Simulation summary

amorphous In-Ga-Zn-O (In:Ga:Zn = 3:2:1), O atom (bonded to 1 In and 2 Ga; 2.65 Å from the defect) at an O vacancy holding one H (charge -1; as H on metal; the missing O was bonded to 2 In and 2 Ga; nearest metals Ga at 1.7 Å, Ga at 1.9 Å, In at 2.9 Å, In at 3.4 Å and In at 3.4 Å) by DFT-r2SCAN (remark: not checked against measurements; a learned potential made the glass; it may ionize in a larger cell; metals trap two of the electrons, and in HSE06 such forms are almost never as stable as charge +1; includes a lasting rearrangement of the glass; without the cell's charged background, about 0.2 eV higher per unit of positive charge; with the core hole its sign may differ) -> initial-state contribution to the O 1s binding energy shift from the average over O atoms in the defect-free film 0.44 eV, initial-state chemical shift of the O 1s XPS binding energy from the same atom's defect-free value 0.18 eV